Computed values

| compound | symmetry | system | theory | remark | result |
|---|---|---|---|---|---|
| Cs5AuAsP | R-3m | R-3m order with 0% unlike pairs | DFT (r2SCAN) | - | mean atomic volume 39.3 Å³/atom |
| MgZnSe2 | Pmc21 | - | hybrid DFT (HSE06) | - | calculated Eg 2.95 eV |
| Co₂O | Pnnm, No. 58 | - | DFT (PBEsol) | - | calculated Eg 0.00 eV |
| C₃H₅N₃O₈ | Cmc2₁, No. 36 | -1.5% biaxial strain in the (001) plane, other dimensions held | revPBE0 | - | calculated min. direct gap 6.430 eV |
| As₂O₂S | C2, No. 5 | - | HSE06+BSE | - | ground-state direct-exciton binding energy 0.664 eV; first bright exciton energy EX 3.324 eV; index of refraction at 589 nm (excitons included) 2.404 |
| GaSe₄Te₄W₄ | F4̄3m, No. 216 | - | MS1 | - | mean atomic volume 23.2 Å³/atom |
| Bi₂InLaO₆ | R3, No. 146 | - | DFT (r2SCAN) | doubtful | harmonic mean of the directional hole effective masses 4.037 m₀ |
| FePt6Ni | P4/mmm | - | PBEsol+SOC | - | average DOS within approximately ±0.2 eV of the Fermi level 1.165 states/eV per atom; largest local spin magnetic moment μ_spin 3.099 μ_B; maximum absolute local orbital moment 0.092 μ_B |
| Al₂Co₃Se₆ | R3, No. 146 | - | DFT (PBEsol) | - | mean atomic volume 21.0 Å³/atom |
| Br₁₀CsP₂Rb₃ | Pmm2, No. 25 | at 1.5 GPa | DFT (LDA) | - | calculated Eg 2.14 eV |
| H₁₆O₄P₂Sn₆ | P1̄, No. 2 | +1.5% biaxial strain in the (100) plane, other dimensions held | optB88-vdW | - | electron effective mass 0.57 m₀ |
| Fe₈Ge₄Li₃Zn | I4/mmm, No. 139 | - | DFT (LDA) | - | average DOS within approximately ±0.4 eV of the Fermi level 0.932 states/eV per atom; spin polarization around the Fermi energy -52.09 %; largest local spin magnetic moment μ_spin 1.810 μ_B |
| MgZn5S3Te3 | P3m1 | - | DFT (PBEsol) | - | E_f -0.58 eV per atom |
| HgMgSeTe | Pmn2₁, No. 31 | - | DFT (r2SCAN) | - | mass per unit volume 5.824 g/cm3; ⟨dNN⟩ 2.673 Å; lattice constant a 4.447 Å; b lattice parameter 8.857 Å; lattice constant c 6.248 Å; average distance from the Mg site to its 4 nearest neighbors 2.650 Å |
| CuIn₆Sb₂ | P6̄, No. 174 | - | DFT (r2SCAN) | - | mass per unit volume 7.084 g/cm3; ⟨dNN⟩ 2.877 Å |
| AgPdSn₆ | R3̄, No. 148 | on the lattice of NiAgSn6 | DFT (r2SCAN) | - | ⟨dNN⟩ 2.661 Å; average distance from the Pd site to its 6 nearest neighbors 2.643 Å |